DFT results

Task: estimate the PET-OMAD-S (machine-learned potential) result for trigonal TiSSe (space group P-3m1, trigonal) (remark: doubtful: it includes the strain energy of another functional's geometry).
Answer: E<sub>rel</sub> (reference: P-6m2 ordering, 0% unlike pairs) 0.691 meV/atom

Q: What does PBE+D3(BJ) give for hexagonal WSSe (space group P-6m2, hexagonal) (P-6m2-ordered, unlike-pair fraction 7%)?
A: The E<sub>rel</sub> (reference: P-6m2 ordering, 0% unlike pairs) is -1.289 meV/atom.

Task: estimate the optB88-vdW result for trigonal MoSeTe (space group P3m1, trigonal) (remark: doubtful: it includes the strain energy of another functional's geometry).
Answer: E<sub>rel</sub> (reference: P-6m2 ordering, 0% unlike pairs) -3.409 meV/atom